Formula  Case  Functional  Remark  Result
a-InGaZnO (In:Ga:Zn = 2:1:1)  O atom (neighbours Zn at 1.93 Å (which has 4 O), Zn at 1.95 Å (4 O), In at 2.14 Å (6 O), Ga at 2.16 Å (5 O); 3.12 Å from the defect) at an O vacancy (charge 0; the missing O was bonded to 1 Ga and 2 Zn; nearest metals Ga at 1.6 Å, Zn at 1.6 Å, Zn at 2.8 Å, Zn at 3.0 Å and Zn at 3.3 Å)  HSE06 ΔSCF on r²SCAN geometries  not checked against measurements; a learned potential made the glass  XPS chemical shift ΔE$_{b}$ of the O 1s level relative to its mean in the defect-free film -0.17 eV
monoclinic HfO2(001) on amorphous SiO2  O atom (bonded to 1 Si at 1.69 Å and 2 Hf at 2.12 Å; 2.8 Å from the defect's centre; 0.1 Å into the monoclinic HfO2 from the interface) at interstitial H (charge -1; 2.3 Å into the amorphous SiO2 from the interface) in a stack  HSE06 ΔSCF  atoms' shifts narrowly missed their lab check; one small model of the interface; includes a wider rearrangement of the stack; atoms move off their sites  O 1s core-electron binding energy (CEBE) minus its mean inside the monoclinic HfO$_{2}$ without the defect 0.49 eV